Calculations on Sc2PtPdBi2 (R3m) with SevenNet-0 (machine-learned potential) yield a formation enthalpy of -0.90 eV atom⁻¹.
With LAK, we obtain for cubic Nb6AlSb (Pm-3) a formation enthalpy of -0.29 eV atom⁻¹.
Calculations on InGaP2 (P-4m2) with DFT-PBEsol yield a formation enthalpy of -0.28 eV atom⁻¹.
With PET-MAD-S 1.6 (machine-learned potential), we obtain for rhombohedral ordered In0.5Ga0.5Sb (R-3m) a formation enthalpy of 0.02 eV atom⁻¹.
Experimentally, Y2O3 (cubic, Ia-3) has a formation enthalpy of -455.4 kcal/mol (298 K). Calculations on Y2O3 (R-3m) with DFT (LDA) yield a formation enthalpy of -2.82 eV atom⁻¹.
With AM05, we obtain for monoclinic Zn4HfSnO8 (P2/m) (remark: doubtful: it includes the strain energy of another functional's geometry) a formation enthalpy of -1.82 eV atom⁻¹.
With DFT-PBEsol, we obtain for monoclinic In5BN6 (Cm) a formation enthalpy of -0.01 eV atom⁻¹.
Calculations on trigonal Pt7GeSi (P3m1) with PW91 (remark: doubtful: it includes the strain energy of another functional's geometry) yield a formation enthalpy of -0.23 eV atom⁻¹.
With DFT-PBEsol, we obtain for Sn2SiGeO8 (Pmmm) a formation enthalpy of -1.88 eV atom⁻¹.
With MS2, we obtain for tetragonal ordered Ge0.2Si0.8C (I-4) (remark: doubtful: it includes the strain energy of another functional's geometry) a formation enthalpy of -0.16 eV atom⁻¹.
With LAK, we obtain for trigonal Pb4C3Ge (P3m1) (remark: doubtful: it includes the strain energy of another functional's geometry) a formation enthalpy of 1.29 eV atom⁻¹.
Calculations on tetragonal ordered LiFeP0.5As0.5 (P4mm) with SevenNet-0 (machine-learned potential) yield a formation enthalpy of -0.58 eV atom⁻¹.
Calculations on Hg3S2Se (Cc) with MACE-MPA-0 (machine-learned potential) yield a formation enthalpy of -0.16 eV atom⁻¹.
With DFT-PBE, we obtain for LiScN2Br2 (P21/c) a formation enthalpy of -1.11 eV atom⁻¹.
With MACE-MPA-0 (machine-learned potential), we obtain for tetragonal VMoN2 (P4/mmm) a formation enthalpy of -0.56 eV atom⁻¹.
With DFT-PBE, we obtain for CsTi2CP (P4mm) (remark: doubtful: it includes the strain energy of another functional's geometry) a formation enthalpy of -0.44 eV atom⁻¹.
Calculations on Al4P2AsSb (Cm) with DFT (LDA) yield a formation enthalpy of -0.46 eV atom⁻¹.
With DFT (LDA), we obtain for monoclinic ordered Cd0.25Zn0.75O (Cm) (remark: doubtful: it includes the strain energy of another functional's geometry) a formation enthalpy of -1.49 eV atom⁻¹.
Calculations on cubic TiNbCo4 (F-43m) with PET-OMat-S (machine-learned potential) yield a formation enthalpy of -0.24 eV atom⁻¹.
Calculations on Hf2CS MAX phase with MACE-MPA-0 (machine-learned potential) yield a formation enthalpy of -1.38 eV atom⁻¹.
Calculations on monoclinic Ga3AlNAs3 (Pm) with MS2 (remark: doubtful: it includes the strain energy of another functional's geometry) yield a formation enthalpy of -0.34 eV atom⁻¹.
With PBE+U, we obtain for CaMnInF7 (C2/c) a formation enthalpy of -3.21 eV atom⁻¹.
Calculations on NbW3S8 (Imm2) with DFT (r2SCAN) (remark: doubtful: it includes the strain energy of another functional's geometry) yield a formation enthalpy of -0.98 eV atom⁻¹.
Calculations on SnZnTe2 (I4/mcm) with DFT-PBEsol yield a formation enthalpy of 0.08 eV atom⁻¹.
With DFT (r2SCAN), we obtain for tetragonal SrPbSn2O6 (I-42m) (remark: doubtful: it includes the strain energy of another functional's geometry) a formation enthalpy of -2.05 eV atom⁻¹.
With DFT-PBE, we obtain for monoclinic MgSnSi2O7 (C2) a formation enthalpy of -2.48 eV atom⁻¹.
With DFT-PBE, we obtain for K6TaNbS16 (C2) a formation enthalpy of -0.80 eV atom⁻¹.
With MACE-MPA-0 (machine-learned potential), we obtain for Na6SbAsO8 (P23) a formation enthalpy of -1.74 eV atom⁻¹.
With revPBE, we obtain for hexagonal InAu2Sb (P-6m2) (remark: doubtful: it includes the strain energy of another functional's geometry) a formation enthalpy of -0.16 eV atom⁻¹.
Calculations on hexagonal Ba2CuSe3 (P-6) with PBE+D3 (remark: doubtful: it includes the strain energy of another functional's geometry) yield a formation enthalpy of -0.99 eV atom⁻¹.
With PBE+D3(BJ), we obtain for ZrPtS2Se2 (C2/m) a formation enthalpy of -0.89 eV atom⁻¹.
With DFT (LDA), we obtain for ZnSiN2 (P-6m2) a formation enthalpy of -0.12 eV atom⁻¹.